Computed values

Formula  Case  Functional  Remark  Breaking Ru-O bond distance at the TS [angstrom]  ν_imag of the transition state (magnitude, slab frozen) [cm-1]  Q_ads^TS (Bader, net) [e]  Zero-point energy contribution to the forward activation barrier [eV]
the reaction Ru(chd)(CO)3* → Ru(chd)(CO)2* + CO* on Ru(10-15) precovered with 5.9 O per nm²  1.69 nm² cell, chd: 1,3-cyclohexadiene  rev-vdW-DF2  the layer rearranges into a higher form than its reference, and a lower one may exist; the search may have missed a lower arrangement of the layer  2.87  88  -0.60  -0.01
reaction Ru(acac)* → Ru* + acac* on Al/Ru-terminated RuAl(110)  acac: acetylacetonate  rev-vdW-DF2  -  2.77  99  -2.26  -0.02